DFT results

SevenNet-0 (machine-learned potential) predicts that the (010) surface of Cd2HgO3 (No. 44) (5.4-Å-thick slab) has a specific surface energy of 0.6 J m-2.
PET-OMat-S (machine-learned potential) gives the (010) surface of double perovskite La2ZnIrO6 (8.6-Å-thick slab) a specific surface energy of 1.1 J m-2.
r²SCAN predicts that the (010) surface of FeBi2HfO6 (No. 14) (9.0-Å-thick slab) has a specific surface energy of 0.8 J m-2.
WC gives the (010) surface of YAgSi (No. 62) (8.3-Å-thick slab) (remark: doubtful: it includes the strain energy of another functional's geometry) a specific surface energy of 1.6 J m-2.